Within PET-OMAD-S (machine-learned potential), scheelite-type CaMoO₄ in No. 88 (under uniaxial strain of +1.5% in the [110] direction) is found to have a lowest optical phonon frequency at Γ (imaginary shown as negative) of 106.0 cm-1.
Within DFT (r2SCAN), Ba₂LaTaO₆ in No. 148 (uniaxial ε_[11̄00] = +2.4%, ε_⊥ = 0) (remark: without LO-TO splitting) is found to have a highest-frequency Γ mode without LO–TO splitting of 762 cm-1.
Within r2SCAN+D3(BJ), LaOI in P4/nmm (remark: doubtful: two programs disagree under rev-vdW-DF2) is found to have a c lattice constant of 9.164 Å. When LaOI (P4/nmm) is measured, a = 4.14, c = 9.14 Å (PbFCl type).
Rb2KAu3Bi2 in R-3m (at 3 GPa) was studied in HSE12s, where its lowest optical phonon frequency at Γ (imaginary shown as negative) equals 36.07 cm-1.